Relaxed structures from a DFT study of the aqueous cleavage of the Si-H bond of SiH2(GeH3)-H (a cluster model of SiGe) by NH2O⁻; 3 further explicit waters

They can include metastable forms and fragments. Learned potentials proposed many of the starting structures.

The products' complex (1 Ge, 14 H, 1 N, 4 O and 1 Si atoms, charge -1, singlet), relaxed in B3LYP-D4 in a continuum of water:
21
pbc="F F F"
Ge -0.446 -1.624 -1.041
Si -1.515 0.51 -0.642
H 1.55 0.55 -2.529
O -0.345 0.888 0.783
N 0.996 1.219 0.456
O 2.098 0.876 2.97
O -0.249 -0.899 2.77
O -2.789 0.232 -1.859
H 0.974 -1.822 -0.437
H -0.312 -1.998 -2.544
H -1.295 -2.774 -0.43
H -2.561 0.564 0.423
H -0.932 1.696 -1.355
H 0.966 2.076 -0.111
H 1.36 0.49 -0.172
H 0.001 -1.74 2.36
H 1.811 1.107 2.041
H -0.315 -0.257 2.007
H 1.448 0.189 3.209
H 2.015 0.509 -3.13
H -2.458 0.208 -2.769

An intermediate (1 Ge, 14 H, 1 N, 4 O and 1 Si atoms, charge -1, singlet), relaxed in B3LYP-D4 in a continuum of water:
21
pbc="F F F"
Ge 3.535 2.299 -0.51
Si 1.54 0.712 -0.27
H 0.631 1.763 -0.824
O 0.121 -0.45 0.005
N -0.636 -0.778 -1.154
O -3.52 -1.58 1.785
O -2.485 -2.704 -0.553
O -1.526 0.374 1.951
H 3.847 2.847 -1.953
H 4.953 1.754 -0.093
H 3.493 3.644 0.31
H 2.149 -0.216 -1.273
H 1.798 0.586 1.196
H 0.025 -1.128 -1.86
H -1.012 0.098 -1.54
H -2.848 -0.874 1.915
H -3.222 -2.024 0.957
H -3.114 -2.738 -1.289
H -1.823 -1.985 -0.807
H -1.008 0.338 2.769
H -0.899 0.062 1.238
